The etch step (*Si)2(*SiH)Si(OH) + HF(g) + H2O(g) → (*Si)2(*SiH)SiF + H2O(g) + H2O(g) (HF replacing OH, with H2O as the proton's relay) on Si(100)-(2×1) slab, one OH plus one H per dimer, every OH on the same row side (surface area of 1.18 nm² per cell) was studied in transition-state theory on ωB97M-V//r²SCAN+rVV10 with a CCSD(T) cluster correction (remark: r2SCAN+rVV10 missed its lab check on barriers; a higher saddle may lie on the way; the products lie above the transition state), where its log10 of the surface reaction rate constant in s⁻¹ at 25 °C, from the adsorbed state equals -3.4, its log10 of the surface reaction rate constant in s⁻¹ at 250 °C, from the adsorbed state equals 3.0 and its log10 of the surface reaction rate constant in s⁻¹ at 600 °C, from the adsorbed state equals 6.3.